compound & symmetry & case & method & remark & result \\
\hline
NbSi2 & P6222 & Au migration by the vacancy mechanism, on Si's site, paired with a vacancy of Si & r²SCAN & - & Bader charge on Au in the most stable configuration -0.91 e; Au magnetic moment in the lowest-energy configuration 0 μ_B; defect relaxation volume in the ground state 5.2 Å^3; d_min(Au-Si) in the lowest-energy configuration 2.65 Å; d_min(Au-Nb) in the lowest-energy configuration 2.69 Å \\
an extra Au atom in hydrogenated amorphous silicon nitride (SiN:H) with 20% H & - & charge +2, mean over cells' lowest sites & r²SCAN & the glass is a bond-switching model; an electronic state is unsure; charge or spin leaves the guest in some cells; the guest binds to a flaw of the glass in some cells & QTAIM charge of Au -0.45 e; net spin magnetization 1 μ_B \\
bare Au(111) & - & surface Au atom (bonded to 9 Au, and to Mo of the adsorbate; 0.1 Å above the adsorbate-free surface's top heavy atom) beside the adsorbed product of the step MoO2Cl2 → MoO2Cl* + Cl*, coverage 0.86 per nm² & r²SCAN on r²SCAN+rVV10 geometries & the real surface's full reconstruction is left out; the product may have lower forms & net Bader charge of the gold atom in the ground state -0.18 e; Bader atomic charge q(Au) in the core-hole final state, hole charge counted 0.12 e \\